At the GGA-PBEsol level, the Ni<sub>5</sub>Pt<sub>6</sub>Mn (001) surface [P2/m] (6.5 Å thick layer) shows a density of states within about 0.2 eV of the Fermi level of 1.723 states/eV per atom, a spin polarisation near the Fermi level of -36.08 % and a largest spin moment on one atom of 3.422 μB.
At the LDA level, Re2SSeTe2 [P-1] shows a hole mass (harmonic mean over directions) of 0.527 m_e.
According to rMS-RPBEl, Li substituting for Sn in D019 Ti3Sn [P63/mmc] (1 in 6) (remark: doubtful: it includes the strain energy of another functional's geometry) has a substitution energy of 2.6 eV.
According to r²SCAN, the Al<sub>6</sub>CuAgNi<sub>2</sub> (11-20) surface [P3m1] (6.2 Å thick layer) has a work function of 4.6 eV.
According to PBEsol+DMFT, an isolated sheet of VMg<sub>2</sub>Br<sub>6</sub> [C2/m] (2-layer stack) has a largest lasting moment of a d shell in the paramagnet of 2.990 μB and a largest instantaneous moment of a d shell of 3.072 μB.
At the SCAN level, a sheet of SnInS2Br [P21/m] (1 layer) shows an ionization energy of 6.4 eV.
According to mTASK, a Ge-on-Ta substitution (GeTa) (site 2 of 2) in Ta<sub>2</sub>Bi<sub>4</sub>O<sub>11</sub> [P-1] (substituted fraction x = 1/4) has a net spin moment of the cell of 1.002 μB and a largest spin moment on one atom of 0.219 μB.
At the HSE level, the Zn<sub>3</sub>BeS<sub>2</sub>Se<sub>2</sub> (11-20) surface [R3m] (9.5 Å thick layer) shows a computed band gap of 3.4 eV.
According to MACE-MPA-0 (machine-learned potential), an As-on-S substitution (AsS) (site 1 of 5) in Zn<sub>6</sub>HgS<sub>5</sub>Se<sub>2</sub> [Cm] (substituted fraction x = 1/15) has a substitution energy of 1.8 eV.
According to LDA, a neutral Si-on-Pd antisite in CoPdSi [P4/nmm] (24-atom cell) has a density of states within about 0.4 eV of the Fermi level of 0.656 states/eV per atom.
According to AM05, a W-on-Ru substitution (WRu) in WC-type ruthenium monoboride (substituted fraction x = 1/18) has a density of states within about 0.4 eV of the Fermi level of 0.344 states/eV per atom.
According to PET-MAD-S 1.6 (machine-learned potential), Pd<sub>4</sub>MoNb [Pmmm] has a formation energy of -0.3 eV per atom.
At the GGA-PBEsol level, the AlInN<sub>2</sub> (100) surface [Pna2<sub>1</sub>] (8.6 Å thick layer) shows an electron affinity of 4.3 eV.
According to r²SCAN, a neutral Sr-on-K antisite defect (SrK) (site 1 of 2) in SnSrK<sub>2</sub>Cl<sub>6</sub> [R3] (30-atom cell, μ<sub>i</sub> = μ<sub>i</sub>(pure element)) has a formation energy of -0.5 eV.
At the r²SCAN level, a Mn-on-Ni substitution (MnNi) in L12 InNi<sub>3</sub> (dopant: Mn, 16.7%) shows a density of states within about 0.4 eV of the Fermi level of 0.557 states/eV per atom, a spin polarisation near the Fermi level of -35.29 %, a net spin moment of the cell of 5.551 μB and a largest spin moment on one atom of 3.918 μB.
At the r²SCAN level, Ni<sub>4</sub>CoFe [Pmm2] shows a magnetic moment of 1.3 μB per atom.
At the HISS level, ZnCdSb2Te4Cl2 [C2/m] shows a hole mass (harmonic mean over directions) of 0.322 m_e.
At the HISS level, the AgAu<sub>2</sub>Mg<sub>2</sub> (101) surface [P4/mbm] (11.9 Å thick layer) shows a work function of 3.7 eV.
At the HSE level, Bi substituting for V in V3S4 [P63/m] (1 in 12) (remark: doubtful: the cell isn't fully relaxed) shows a density of states within about 0.4 eV of the Fermi level of 0.149 states/eV per atom.
At the r²SCAN+D3(BJ)-ATM level, CaLa2HfO6 [R3] shows a computed widest gap near the Fermi level of 5.113 eV and a computed gap between filled and empty levels of 5.113 eV.
According to AM05, a Sb-on-Ta substitution (SbTa) in orthorhombic lanthanum orthotantalate (substituted fraction x = 1/4) has a computed widest gap near the Fermi level of 3.704 eV and a computed gap between filled and empty levels of 3.704 eV.
At the HSE level, a neutral native S interstitial (S<sub>i</sub>) in ZrMnY<sub>2</sub>S<sub>6</sub> [R3] (30-atom cell, μ<sub>i</sub> = μ<sub>i</sub>(pure element)) (remark: doubtful: it includes the strain energy of another functional's geometry) shows a formation energy of 0.8 eV.
At the PET-OMat-S (machine-learned potential) level, RuNb<sub>5</sub> [P4/mmm] shows a volume of 18 Å³ per atom.
At the r²SCAN level, a neutral Ta vacancy (VTa) (next to 3 Mo and 11 Ta) in MoTa<sub>7</sub> [R-3m] (periodic cell with 32 atoms) shows a density of states within about 0.4 eV of the Fermi level of 1.125 states/eV per atom.
According to HSE, a neutral Au vacancy (VAu) in AuRb<sub>4</sub>Br<sub>3</sub> [Cmmm] (periodic cell with 32 atoms) has a computed widest gap near the Fermi level of 3.027 eV, a computed gap between filled and empty levels of 0.589 eV, a net spin moment of the cell of 1 μB and a largest spin moment on one atom of 0.021 μB.
According to SevenNet-l3i5 (machine-learned potential), a neutral Hf vacancy (VHf) in Zr<sub>2</sub>HfN [Immm] (36-atom cell, μ<sub>i</sub> = μ<sub>i</sub>(pure element)) has a formation energy of 2.5 eV.
At the r²SCAN level, a Sc-on-Y substitution (ScY) (6-fold site) in Ga<sub>2</sub>Ni<sub>3</sub>Y [P6/mmm] (substituted fraction x = 1/6) shows a substitution energy of 0.1 eV.
According to SevenNet-l3i5 (machine-learned potential), a Co-on-Ir substitution (CoIr) in IrSc<sub>2</sub> [Fd-3m] (substituted fraction x = 1/8) has a substitution energy of 1.4 eV.
At the r²SCAN level, a neutral Se-on-S antisite defect (SeS) (next to 1 Cd and 3 Mg) in Cd<sub>4</sub>MgS<sub>3</sub>Se<sub>2</sub> [P1] (30-atom cell, μ<sub>i</sub> = μ<sub>i</sub>(pure element)) shows a formation energy of 0.2 eV.
At the r²SCAN level, GaAl<sub>5</sub>P<sub>2</sub>As<sub>4</sub> [C2] shows a density of 4.444 g/cm³, a mean distance to the nearest neighbour of 2.554 Å, a lattice constant a of 6.360 Å, a lattice constant b of 11.14 Å, a lattice constant c of 6.353 Å and a β of the conventional cell of 109.9 °.
At the PET-MAD-S 1.6 (machine-learned potential) level, In<sub>3</sub>Mg<sub>2</sub> [R-3m] shows an elastic constant C44 of 12.73 GPa, a Poisson's ratio (Hill average) of 0.359, a longitudinal speed of sound in a polycrystal of 3.228 km/s, a transverse speed of sound in a polycrystal of 1.513 km/s and an elastic Debye temperature of 177.2 K.
According to PET-OMat-S (machine-learned potential), a neutral Ta vacancy (Vac<sub>Ta</sub>) (next to 4 Ta and 12 V) in V<sub>8</sub>Ta<sub>3</sub>Ti [P3m1] (36-atom cell, μ<sub>i</sub> = μ<sub>i</sub>(pure element)) has a formation energy of 5.1 eV.